According to r2SCAN meta-GGA, the (10-10) surface of Bi<sub>2</sub>In<sub>6</sub>Co (space group P-62m, No. 189) (6.9 Å film) has a theoretical VBM–CBM gap of 0.0 eV.